Calculated properties

rev-vdW-DF2 with spin-orbit coupling gives parallel-stacked bilayer BN (Ab Bc registry) (P⊥ = 0.5 GPa, sites bottom → top, anions uppercase) (remark: not checked against measurements) a mean electrostatic potential at the upper layer's atoms minus the lower's of 145.3 mV.

HSE06 on r²SCAN+rVV10 geometries predicts that an antiparallel HfSe₂ homobilayer with the stacking sequence AbC AcB (biaxial strain ε = +4%, site order: bottom to top, uppercase = anion) (remark: not checked against measurements) has a mean electrostatic potential at the upper layer's atoms minus the lower's of 18.2 mV.